Task: estimate the MVS result for Al5CoCr [P4/mmm, #123].
Answer: density of states within about 0.4 eV of the Fermi level 0.332 states/eV per atom, spin polarisation near the Fermi level -2.03 % and largest spin moment on one atom 3.389 μB

Task: estimate the DFT (LDA) result for Ce replacing La in anti-ThCr2Si2-type BiLa2O2 (dopant: Ce, 10%).
Answer: net spin moment of the cell 0.000 μB and largest spin moment on one atom 0.001 μB